## AlIrHfMg (F-43m)
DFT (PBEsol) results
enthalpy of formation: -0.63 eV/atom

## GeNi3Si2 (P4mm)
r2SCAN meta-GGA results
enthalpy of formation: -0.16 eV/atom

## Cd2CaSr (Amm2)
r2SCAN meta-GGA results
enthalpy of formation: -0.32 eV/atom

## SnAl2BaO6 (P-3m1)
optB88-vdW results
remark: doubtful: it includes the strain energy of another functional's geometry
enthalpy of formation: -2.51 eV/atom

## CuCoZr4 (Cmmm)
r2SCAN meta-GGA results
enthalpy of formation: -0.11 eV/atom

## W2CuCS2 (P3m1)
TM results
enthalpy of formation: -0.16 eV/atom

## Al3CuLa (I4mm)
r2SCAN meta-GGA results
enthalpy of formation: -0.52 eV/atom

## Co4AlNb (F-43m)
DFT (PBEsol) results
enthalpy of formation: -0.27 eV/atom

## La2N (P-3m1)
r2SCAN+rVV10 results
enthalpy of formation: -1.07 eV/atom

## Al2CdZnCl8 (P1)
optB88-vdW results
remark: doubtful: it includes the strain energy of another functional's geometry
enthalpy of formation: -1.53 eV/atom

## AlAg2Co3 (C2/m)
PET-OMat-S (machine-learned potential) results
enthalpy of formation: 0.16 eV/atom

## HgCuNaSiS4 (I-4)
DFT (PBEsol) results
enthalpy of formation: -0.60 eV/atom

## In5PAs3Sb (Imm2)
PET-MAD-S 1.6+D3(BJ) (machine-learned potential) results
enthalpy of formation: -0.32 eV/atom

## NbVCl6 (I4/mmm)
r2SCAN meta-GGA results
remark: not the ground state
enthalpy of formation: -1.43 eV/atom

## BiTeSe (C2/m)
PET-OMAD-S (machine-learned potential) results
enthalpy of formation: -0.23 eV/atom

## Cr5W3 (P4/mmm)
r2SCAN-L results
enthalpy of formation: 0.10 eV/atom